InNa3O2 (Pmmm) was studied in PBE, where its electronic DOS in a window of about ±0.4 eV centered on the Fermi energy equals 0.245 states/eV per atom.
Within PBEsol, Ca1 O8 Pt6 Sr1 (Pm3̄) is found to have an electronic DOS in a window of about ±0.4 eV centered on the Fermi energy of 0.203 states/eV per atom.